* In3GaAl2N6 in P3m1: MACE-MPA-0+D3(BJ) (machine-learned potential) lowest zone-center optical phonon frequency (negative if imaginary) 46.64 cm-1
* cubic BAs in F-43m, +3.38% [001]/[110] shear strain: TPSS E(ε) − E(0) 7.185 meV/atom, shear stress 4.897 GPa
* Mg3CuO4 in Pm-3m, +1% (001) biaxial strain: DFT (r2SCAN) calculated band gap E_g 0.00 eV
* SiSn in Imm2: DFT-PBEsol cell length a 4.219 angstrom, b 4.248 angstrom, length of lattice vector c 29.96 angstrom, mass per unit volume 4.538 g/cm³, average nearest-neighbour interatomic distance 2.561 angstrom, minimum first-shell distance around Si 2.442 angstrom
* TiRh2CuAl8 in Cmmm, +3% axial strain in the [001] direction: DFT-PBE maximum distance from Rh to its first-shell neighbors 2.710 angstrom, average lateral strain -0.323 %
* SnNbO3 in Pm-3m: LAK DOS near E_F (about ±0.2 eV) 0.398 states/eV per atom
* TaCr5N6 in Cm: PET-OMat-S (machine-learned potential) heat of formation -0.65 eV per atom
* ordered Sc0.8In0.2N in R-3m, (0001) plane strained biaxially by -3%, remaining dimensions unchanged: DFT-PBE average nearest-neighbour interatomic distance 2.222 angstrom, minimum first-shell distance around In 2.283 angstrom, maximum distance from In to its first-shell neighbors 2.283 angstrom
* Zr2HfGeO8 in Cm, at the lattice parameters of Zr2TiGeO8: DFT (r2SCAN) electron effective mass m* 0.99 m_e
* SrCaHf2O6 in Amm2: DFT-PBE atomic volume 13.2 Å3/atom
* ordered In0.5Al0.5P0.5Sb0.5 in R3m, -1% axial strain in the [11-20] direction: DFT-PBE (remark: doubtful: the gap is so narrow that the bands may be crossed or inverted) calculated min. direct gap 0.018 eV
* PdGeO2 in R-3m, (0001) plane strained biaxially by +2.4%, remaining dimensions unchanged: DFT-PBEsol DOS near E_F (about ±0.2 eV) 0.619 states/eV per atom, Fermi-surface average of v_F 2.596 10⁵ m/s, E(ε) − E(0) 10.89 meV/atom, average of the two in-plane principal stresses (tension taken as positive) 6.151 GPa
* Ge2Sb2Se2Te3 in Cm: DFT-PBE cell length a 13.43 angstrom, b 6.062 angstrom, length of lattice vector c 9.284 angstrom, mass per unit volume 5.566 g/cm³, average nearest-neighbour interatomic distance 2.727 angstrom, conventional unit-cell parameter β 132.8 deg
* BaGa2Al2 in Imm2: MACE-MPA-0 (machine-learned potential) G_VRH 28.42 GPa, VRH Young's modulus 71.70 GPa
* SnSi2Ge3 in P3m1, -0.5% axial strain in the [1-100] direction: GFN1-xTB (tight binding) atomic volume 24.8 Å3/atom
* Mg2ZrTiO6 in R3: DFT-PBEsol atomic volume 10.8 Å3/atom